DFT results

According to transition-state theory on rev-vdW-DF2//r2SCAN+rVV10, the reaction O-H* + O-Ru(EtCp)* → (O)2Ru* + EtCpH (later ligand exchange; following O-H* + Ru(EtCp)(dmpd) → O-Ru(EtCp)* + Hdmpd; the grafted Ru is bonded to one O and one OH of the surface; dmpd = 2,4-dimethylpentadienyl) on amorphous SiO2 with 4.1 OH per nm² (1.45 nm² cell) (remark: r2SCAN+rVV10 missed its lab check on barriers; a spin crossing wasn't calculated; may be largely strain; one patch of a glass that a learned potential made; the products lie above the transition state) has a log10 of the rate coefficient for crossing the barrier, in s⁻¹, at 100 °C of 2.7, a log10 of the rate coefficient for crossing the barrier, in s⁻¹, at 200 °C of 4.8, a log10 of the rate coefficient for crossing the barrier, in s⁻¹, at 300 °C of 6.2 and a log10 of the rate coefficient for crossing the barrier, in s⁻¹, at 400 °C of 7.2.